Computed values

Crystal; Space group; Case; Theory; Remark; Result
VNi2Ga; I4/mmm; (100) surface, 5.9 Å film; DFT (PBEsol); -; E_vac − EF 4.60 eV
Ca5ZnPb3; P63/mcm; -; DFT (PBEsol); -; lowest optical-branch frequency at the BZ center (negative for an imaginary mode) -44.87 cm^-1
triclinic Zr6Si2O15F; No. 1; middle pair; r²SCAN+D3(BJ)-ATM; -; "total magnetic moment per cell 0.000 Bohr magnetons; maximum atom-resolved spin moment 0.420 Bohr magnetons; pair binding energy (negative = bound) -0.110 eV"
Al2B5N7; Cm; neutral Al vacancy, 70-atom cell; DD-r²SCANH; doubtful; calculated widest band gap in the vicinity of the Fermi level 1.858 eV
hexagonal Zr2MoB6; No. 191; point defect Ti(Zr), 1 in 12; DFT-LDA; doubtful: it includes the strain energy of another functional's geometry; substitutional energy 0.00 eV
orthorhombic YAlGeO5; No. 55; point defect Mg(Al), 1 in 4; rev-vdW-DF2; -; "total magnetic moment per cell 1 Bohr magnetons; maximum atom-resolved spin moment 0.337 Bohr magnetons"
trigonal Cs2TeO3; No. 143; point defect Sb(Te), 1 in 6; mTASK; -; "total magnetic moment per cell 0.999 Bohr magnetons; maximum atom-resolved spin moment 0.210 Bohr magnetons"
monoclinic Cu2ZnSiSSe3; No. 8; -; PET-OMat-S (machine-learned potential); without LO-TO splitting; highest phonon wavenumber at q = 0 (without LO–TO splitting) 432 cm^-1
trigonal Ba2Ag; No. 157; point defect Vac(Ba)⁰ (11-fold site), 27-atom cell; DFT (PBEsol); -; electronic DOS in a window of about ±0.4 eV centered on the Fermi energy 1.084 states/eV per atom
La2Pt2Ge3; P21/m; Y substituting for La (9-fold site), 1 in 8; r²SCAN-L; doubtful: it includes the strain energy of another functional's geometry; substitutional energy 0.61 eV
tetragonal Ca2CuN2; No. 139; point defect Vac(Ca)⁰, 25-atom cell; r2SCAN meta-GGA; -; "average outward breathing displacement of the defect's nearest neighbours 0.198 Å; maximum host-atom displacement 0.204 Å"
rhombohedral Pt2Te3; No. 167; point defect Te(i)⁰, 30-atom cell, Te-rich; PET-OMat-S (machine-learned potential); -; ΔEf 2.02 eV